First-principles data

AlB2-type ZrB2 (P6/mmm) by r2SCAN => average QTAIM atomic volume of Zr 11.9 Å^3, average QTAIM atomic volume of B 9.5 Å^3
Ba2NiNpS5 (Cmc2_1) by r2SCAN+rVV10 => average QTAIM atomic volume of Ba 25.8 Å^3, average QTAIM atomic volume of Ni 12.8 Å^3, average QTAIM atomic volume of Np 19.3 Å^3, average QTAIM atomic volume of S 29.3 Å^3